Simulation summary

MACE-MPA-0 (machine-learned potential) predicts that the neutral O interstitial in NbPd14Al intermetallic (P4/mmm, No. 123) (32-atom cell, from the pure elements) has an E_f of 0.14 eV.

LDA predicts that a neutral Pd vacancy (site 3 of 4) in HfPd9Sn2 intermetallic (P4/mmm, No. 123) (24-atom cell, from the pure elements) (remark: doubtful: it includes the strain energy of another functional's geometry) has an E_f of 1.71 eV.

PET-OMAD-S (machine-learned potential) predicts that a neutral Sb vacancy in SrCu2SnSb2 (strontium copper tin antimonide) (P-3m1, No. 164) (24-atom cell, from the pure elements) has an E_f of 1.86 eV.

PBEsol predicts that the neutral Kr interstitial in Ba2Ag4BiAs3 (barium silver bismuth arsenide) (P-4m2, No. 115) (30-atom cell, from the pure elements) (remark: doubtful) has an E_f of 4.03 eV.